DFT results

## CdZn2O3 (I4/mmm)
DFT (r2SCAN) results
calculated band gap: 0.50 eV

## Ca3Mg4La (P4/mmm)
DFT-PBEsol results
lowest optical phonon at the zone centre (negative if imaginary): 62.09 cm⁻¹

## Ge3Si (P3), V_Si⁰ center (site 2 of 3), supercell of 72 atoms
DFT (r2SCAN) results
mean outward shift of the defect site's first shell of neighbours: -0.243 Å
largest shift of a host atom: 0.287 Å

## NbRu3Ge2(110) slab (P4/mmm), 10.6-Å-thick slab
DFT (r2SCAN) results
density of states within about 0.2 eV of the Fermi level: 0.394 states/eV per atom

## Pt2Cu(100) slab (Cmcm), 7.5-Å-thick slab
DFT (r2SCAN) results
density of states within about 0.2 eV of the Fermi level: 1.066 states/eV per atom

## Pb7S4Se3 (C2/m), Cl_Se center (site 2 of 2), substitution level 1/9
hybrid DFT (HSE06) results
calculated gap between filled and empty levels: 0.000 eV

## CaYS2, film, in (110) orientation,, approximately 11 Å thick, {100} in cubic notation, with cadmium replacing the outermost calcium
AM05 results
density of states within about 0.2 eV of the Fermi level: 0.315 states/eV per atom

## Hf5TiN5(100) slab (C2/m), 4.7-Å-thick slab
DFT (r2SCAN) results
mean distance to the nearest neighbour: 2.138 Å
distance between the film's outermost nuclei: 3.242 Å
shortest distance between two atoms: 2.103 Å

## ZrV2Ru3 (P4/mmm), (110) surface, 8.4 Å film
mBEEF results
remark: doubtful: it includes the strain energy of another functional's geometry
surface energy: 2.50 J/m²

## TlAgMnSnBr6 (R3)
hybrid DFT (HSE06) results
net moment: 0.50 μB per atom

## In4Ga3AlSb8 (Pm), In_Ga⁰ center (site 2 of 3), 32-atom simulation cell, with respect to the elemental phases
rSCAN results
remark: doubtful: it includes the strain energy of another functional's geometry
defect formation energy: 0.03 eV

## Mn2CoAl (F-43m), Pt_Al center, substitution level 1/8
DFT-PBEsol results
remark: doubtful: the moment doesn't fit the electron count, so bands are partly filled on this k-mesh
net spin moment of the cell: 13.61 μB
largest spin moment on one atom: 2.487 μB